Computed values

Calculations on HI* dissociation into H* and I* on CO-covered Mo(110) (CO coverage 12.5 nm⁻²) (1.12 nm² cell) with optB88-vdW//rev-vdW-DF2 (remark: the same calculation in rev-vdW-DF2 missed its lab check on clean surfaces' barriers; the saddle is mainly another motion than the bond's breaking) yield a transition-state energy relative to the adsorbed reactant of 0.92 eV, a reverse barrier referenced to the products adsorbed separately of 1.75 eV and a transition-state level on the energy profile, with the gas-phase reactant as zero of 0.71 eV.
Calculations on an O atom (of a hydroxyl; neighbours Zn at 2.06 Å (which has 4 O), In at 2.20 Å (6 O), In at 2.32 Å (6 O); H at 0.983 Å; 0.98 Å from the defect) at interstitial H (charge +1; as a hydroxyl; nearest metals Zn at 2.4 Å, Ga at 2.4 Å, In at 2.6 Å, In at 2.6 Å and In at 2.7 Å) in amorphous In-Ga-Zn-O (In:Ga:Zn = 1:2:1) (1 eV broadening, energy scale calibrated to ZnO's measured peak) with r2SCAN with half a core hole (remark: such values missed their lab check; a learned potential made the glass) yield an O K-edge absorption onset at a cross section of 0.25 Mb of 533.98 eV, an E_centroid (O K-edge XAS, 528–548 eV) of 539.78 eV and a photon energy at the only peak of the oxygen K-edge X-ray absorption spectrum of 540.5 eV.
Calculations on a S-on-C substitution neighboring interstitial H in 4H-SiC (on the quasi-cubic site of C, net spin 0 μB at charge +3 and 1 μB at charge +2) with HISS (remark: a lower electronic state was found; it has rearranged away from the named sites; one charge is never the lowest (negative U); the pair isn't bound at some charges; one vibration describes it poorly; such barriers missed their lab check, and real ones can be far lower) yield a height of the crossing point above the initial-state minimum in the configuration coordinate diagram, hole capture at q = +2 of 0.19 eV.
With rev-vdW-DF2, we obtain for the decomposition of surface-bound CH3OH to surface-bound CH3O and H on Rh(211) with 2.8 coadsorbed CH2CHCH2 per nm² (1.07 nm² cell) a breaking O-H bond distance at the TS of 1.55 Å, a ν_imag of the transition state (magnitude, slab frozen) of 546 cm^-1, a q_ads(TS), net Bader charge of -0.31 e and a zero-point energy contribution to the forward activation barrier of -0.21 eV.